Crystal; Symmetry; Method; Result
VCrMn2; P4/mmm; r²SCAN; "electrons per atom (filled shells, V 3d) 4.0; band centre from the Fermi level (filled shells, V 3d) -1.95 eV; electrons per atom (filled shells, Cr 3d) 5.0; band centre from the Fermi level (filled shells, Cr 3d) -2.73 eV; electrons per atom (filled shells, Mn 3d) 5.7; band centre from the Fermi level (filled shells, Mn 3d) -3.04 eV"
ScPSe4; C2/m, monoclinic; r2SCAN+rVV10; "gap slope with pressure -16.6 meV/GPa; calculated gap slope with log volume 0.35 eV; calculated least direct gap slope with log volume 0.65 eV; hydrostatic bulk modulus 21.0 GPa"
Na2PdPtIn4; Amm2; r²SCAN; "field gradient Vzz (Pd) 4.01 ×10²¹ V/m²; field gradient's asymmetry (Pd) 0.83; quadrupole coupling size (Pd) 64.0 MHz; highest NQR line (Pd) 17.4 MHz"
NaMgNiAtO6; P312; HSE; sizes of the largest moments within atomic spheres (Ni) 1.72 μB